r2SCAN+rVV10 run on F2KO2Os (C2221, #20) finished: average altermagnetic spin splitting = 0.221 eV, energy by which the lowest altermagnetic ordering is favored over its best non-AM competitor = 0.2 meV per magnetic atom
r2SCAN+U run on Cl6CrMn2 (Pnnm, #58) finished: average altermagnetic spin splitting = 0.106 eV